Simulation summary

With LC-ωPBE-D3(BJ)/SMD//B3LYP-D4, we obtain for the aqueous cleavage of the Si-O bond of SiH(SiH3)2-OH (a cluster model of silicon) by H3PO4 (3 further explicit waters, etchant at 1 mol/L, an alternative to the lowest path found, associative path) (remark: this method missed its lab check; rough, as a constrained structure stands in for a saddle) a ΔG‡(25 °C, largest rise from reactants or any earlier minimum) of 55.0 kJ/mol.